{"compound": "orthorhombic Sn2In9Ba3", "space_group": "Immm", "method": "DFT (r2SCAN)", "unscreened plasma energy of free electrons [eV]": 3.62, "least unscreened plasma energy over polarisations [eV]": 3.45, "lowest plasmon [eV]": 10.75, "plasmonic quality −ε1/ε2 at 633 nm": 0.29, "sunlight absorbed by an opaque piece [%]": 33, "daylight through a 10 nm film [%]": 20}
{"compound": "tetragonal AgFeLa2C", "space_group": "P4/mmm", "method": "DFT (r2SCAN)", "resistivity times mean free path along worst axis [×10⁻¹⁶ Ω m²]": 33.6}
{"compound": "CuMg14CoO16", "space_group": "Pmmm", "method": "r²SCAN+U", "energy above hull [meV/atom]": 14, "density [g/cm³]": 4.00}
{"compound": "monoclinic SnRb2H4", "space_group": "P21/m", "method": "r²SCAN shifted to the HSE06 gap", "refractive index at long wavelengths": 1.87, "electronic permittivity": 3.52, "refractive index at 589 nm": 2.00, "birefringence at long wavelengths": 0.057, "birefringence at 589 nm": 0.113, "Abbe number": 7.3}
{"compound": "trigonal CuNaKF6", "space_group": "P312", "method": "DFT (r2SCAN)", "electrons per atom (filled shells, K 3p)": 6.0, "band centre from the valence band top (filled shells, K 3p) [eV]": -9.69, "electrons per atom (filled shells, Cu 3d)": 8.5, "band centre from the valence band top (filled shells, Cu 3d) [eV]": -4.29, "electrons per atom (filled shells, F 2p)": 5.6, "band centre from the valence band top (filled shells, F 2p) [eV]": -1.98}
{"compound": "rhombohedral TiMn2CdO6", "space_group": "R3", "method": "r²SCAN+U", "mean electron mass [m_e]": 3.30}
{"compound": "tetragonal Sn3AlPt4Y2", "space_group": "P-4m2", "method": "DFT (r2SCAN)", "unscreened plasma energy of free electrons [eV]": 4.74, "least unscreened plasma energy over polarisations [eV]": 3.81, "lowest plasmon [eV]": 14.37, "plasmonic quality −ε1/ε2 at 633 nm": 0.28, "sunlight absorbed by an opaque piece [%]": 42, "daylight through a 10 nm film [%]": 43}
{"compound": "orthorhombic AlNi3Ti2", "space_group": "Cmmm", "method": "DFT (r2SCAN)", "nearest neighbours (Ti–Ni) [Å]": 2.51, "nearest neighbours (Ni–Al) [Å]": 2.56}
{"compound": "orthorhombic ScLaO2Te", "space_group": "Cmcm", "method": "r²SCAN shifted to the HSE06 gap", "refractive index at 589 nm (along a)": 3.00, "refractive index at 589 nm (along b)": 2.61, "refractive index at 589 nm (along c)": 2.99}
{"compound": "HfRhAl", "space_group": "Pnma", "method": "DFT (r2SCAN)", "field gradient Vzz (Al) [×10²¹ V/m²]": -1.47, "field gradient's asymmetry (Al)": 0.84, "quadrupole coupling size (Al) [MHz]": 5.22, "highest NQR line (Al) [MHz]": 1.42}
{"compound": "hexagonal Pd2Y", "space_group": "P6/mmm", "method": "DFT (r2SCAN)", "resistivity times mean free path along worst axis [×10⁻¹⁶ Ω m²]": 24.1}
{"compound": "rhombohedral USc2NaO6", "space_group": "R3", "method": "r²SCAN+U shifted to the HSE06 gap", "refractive index at long wavelengths": 1.99, "electronic permittivity": 3.98, "refractive index at 589 nm": 2.04, "birefringence at long wavelengths": 0.036, "birefringence at 589 nm": 0.038, "Abbe number": 31}
{"compound": "trigonal Ga2Pt2PdLa", "space_group": "P-3m1", "method": "DFT (r2SCAN)", "quadrupole coupling size (Pd) [MHz]": 17.9, "highest NQR line (Pd) [MHz]": 5.37, "field gradient Vzz (Ga) [×10²¹ V/m²]": 8.44, "field gradient's asymmetry (Ga)": 0.00, "quadrupole coupling size (Ga) [MHz]": 34.9, "highest NQR line (Ga) [MHz]": 17.4}
{"compound": "monoclinic lead fluoride sulfate", "space_group": "C2/c", "method": "DFT (r2SCAN)", "electron mass (at 7° from a) [m_e]": 0.85, "electron mass (along b) [m_e]": 1.0, "electron mass (at 7° from the normal to the ab plane) [m_e]": 1.4}
{"compound": "monoclinic PdAg2F8", "space_group": "P21/c", "method": "hybrid DFT (HSE06)", "sizes of the largest moments within atomic spheres (Ag) [μB]": 0.59, "sizes of the largest moments within atomic spheres (F) [μB]": 0.19}
{"compound": "CsGaSbH", "space_group": "P3m1", "method": "r²SCAN+rVV10", "electron mass (in the ab plane) [m_e]": 0.060, "electron mass (along c) [m_e]": 0.81}